First-principles data

We ran r2SCAN+rVV10 on monoclinic SSeTeZr in P2₁/m (temp. 600 K) and found that its frequency below which heat is carried (50%) is 40 cm-1 and its frequency below which heat is carried (90%) is 102 cm-1.
We ran r2SCAN meta-GGA on AlTaO4 in I41md (at 600 K) and found that its frequency below which heat is carried in 100 nm grains (50%) is 96 cm-1 and its frequency below which heat is carried in 100 nm grains (90%) is 312 cm-1.
We ran r2SCAN + SOC on holes in PtN2S2 in C2/m and found that its Seebeck coefficient at 600 K (doping 1e+18 per cm³) is 836 μV/K, its Seebeck coefficient at 600 K (doping 1e+19 per cm³) is 638 μV/K, its Seebeck coefficient at 600 K (doping 1e+20 per cm³) is 439 μV/K and its Seebeck coefficient at 600 K (doping 1e+21 per cm³) is 238 μV/K.
When monoclinic Al₃H₁₂LiMg in P2₁/c is calculated with r2SCAN meta-GGA, the electronic permittivity is 2.80, the ionic permittivity is 3.07, the refractive index is 1.67, the birefringence is 0.006, the reflectance below the gap is 0.064 and the electronic polarisability is 18.7 Å³ per formula unit.
We ran r2SCAN meta-GGA on monoclinic FOSc in P2₁/c (temp. 300 K) and found that its frequency below which heat is carried (50%) is 103 cm-1 and its frequency below which heat is carried (90%) is 317 cm-1.
We ran r2SCAN + SOC on tetragonal Mg₃NP in P4/mbm and found that its undoped Seebeck coefficient with scattering by density of states (900 K) is -742 μV/K.
When monoclinic Ac₂CeRb₃S₆ in C2/m is calculated with r2SCAN+rVV10 (remark: without LO-TO splitting), the highest zone-center phonon is 243 cm-1.
When rhombohedral Ag₆F₁₂Zn in R3̄ is calculated with r2SCAN meta-GGA, the volume is 14 Å³/atom.
When orthorhombic PSbSr₂Zn in Cmc2₁ is calculated with r2SCAN + SOC (remark: The undoped crystal's own electrons and holes change the coefficient by 10 μV/K or more up to 10¹⁸ per cm³ at 600 K and up to 10¹⁹ at 900 K, and the second set's often at heavier doping and lower temperature too. Those values hang on the gap, and on giving electrons and holes the same relaxation time. r2SCAN usually makes a gap too narrow. HSE06 gives these bands a gap of 0.62 eV), the undoped Seebeck coefficient (c, 300 K) is -246 μV/K, the undoped Seebeck coefficient (c, 600 K) is -188 μV/K and the undoped Seebeck coefficient (c, 900 K) is -169 μV/K.
We ran r2SCAN meta-GGA on cubic BaO₃Sn and found that its specific heat at 300 K is 0.346 J/(g K).
When monoclinic La₄O₄Se₄Ti in C2/m is calculated with r2SCAN meta-GGA, the volume is 22 Å³/atom.
When tetragonal PS₄Y in I4₁/acd is calculated with r2SCAN meta-GGA, the rms displacement at 298 K (Y, c) is 0.092 Å, the rms displacement at 298 K (Y, perpendicular to c) is 0.102 Å, the rms displacement at 298 K (P, c) is 0.085 Å, the rms displacement at 298 K (P, perpendicular to c) is 0.096 Å, the rms displacement at 298 K (S, c) is 0.107 Å and the rms displacement at 298 K (S, perpendicular to c) is 0.114 Å.